Calculations on tetragonal Ba2Br5Cs [I4/mcm] with r2SCAN meta-GGA yield an electronic part of the relative permittivity at the r²SCAN level of 3.17.
Calculations on tetragonal F4KLa [P4/mmm] with r2SCAN meta-GGA yield an electronic part of the relative permittivity at the r²SCAN level of 2.22.
With r2SCAN meta-GGA, we obtain for hexagonal Rb2Se [P-62m] an electronic part of the relative permittivity at the r²SCAN level of 3.50.
With r2SCAN meta-GGA, we obtain for orthorhombic KO6SbW [Ima2] an electronic part of the relative permittivity at the r²SCAN level of 3.65.
With r2SCAN meta-GGA, we obtain for orthorhombic BeO5Sm2Sr [P2221] an electronic part of the relative permittivity at the r²SCAN level of 4.20.
With r2SCAN meta-GGA, we obtain for monoclinic BaCaMo2O8 [C2/c] an electronic part of the relative permittivity at the r²SCAN level of 2.82.
With r2SCAN meta-GGA, we obtain for monoclinic AlBiO3 [Cm] an electronic part of the relative permittivity at the r²SCAN level of 5.14.
Calculations on rhombohedral Bi2CaS2Te2 [R-3m] with r2SCAN meta-GGA yield an electronic part of the relative permittivity at the r²SCAN level of 11.56.
Calculations on Ba2TaO3N [Pnma] with r2SCAN meta-GGA yield an electronic part of the relative permittivity at the r²SCAN level of 3.81.
Calculations on monoclinic Cu2SiS3 [Cc] with r2SCAN meta-GGA yield an electronic part of the relative permittivity at the r²SCAN level of 7.90.
Calculations on rhombohedral AgAs2Cs2K3 [R3m] with r2SCAN meta-GGA yield an electronic part of the relative permittivity at the r²SCAN level of 5.95.
With r2SCAN meta-GGA, we obtain for orthorhombic B3FO4 [Ama2] an electronic part of the relative permittivity at the r²SCAN level of 2.78.
With r2SCAN meta-GGA, we obtain for Tl3InCl6 [Fm-3m] an electronic part of the relative permittivity at the r²SCAN level of 3.69.
With r2SCAN meta-GGA, we obtain for BeCO3 [Ama2] an electronic part of the relative permittivity at the r²SCAN level of 2.36.
Calculations on Ga4B6O15 [R3] with r2SCAN meta-GGA yield an electronic part of the relative permittivity at the r²SCAN level of 2.78.
Calculations on MgAl2TiO6 [R3] with r2SCAN meta-GGA yield an electronic part of the relative permittivity at the r²SCAN level of 3.90.